Calculated properties

Compound	Case	Functional	Remark	Root-mean-square width of the entire electron spin resonance spectrum arising from indium, gallium and hydrogen hyperfine interactions [mT]	Standard deviation σ of the entire In, Ga and H hyperfine pattern in ESR after removing the nucleus with the largest contribution [mT]	Spin delocalization (participation ratio, fraction of the ~170-atom cell)
low-density amorphous structure of InGaZnO₄ at 5.53 grams per cubic centimetre	O vacancy (charge +1; the missing O was bonded to 2 In and 1 Ga; nearest metals In at 1.9 Å, In at 2.2 Å, Ga at 2.9 Å, Ga at 3.2 Å and Zn at 3.2 Å)	HSE06 on r2SCAN geometries	not checked against measurements; a learned potential made the glass; this form is never the stable one in HSE06	321.1	173.9	0.045
amorphous In-Ga-Zn-O (In:Ga:Zn = 1:3:2)	O vacancy (charge +1; the missing O was bonded to 2 Ga and 1 Zn; nearest metals Ga at 1.7 Å, Ga at 1.8 Å, Zn at 2.0 Å, Ga at 2.7 Å and Zn at 3.4 Å)	r²SCAN	not checked against measurements; a learned potential made the glass; this form is never the stable one in HSE06	65.7	9.0	0.047